Q: What does PBEsol give for a single In adatom on Zr(0001)?
A: The distance to the nearest Zr atom (at its lowest site) is 2.98 Å, the height above the clean surface's outermost atom (at its lowest site) is 2.31 Å and the magnitude of its Hirshfeld spin moment (at its lowest site) is 0.00 μB.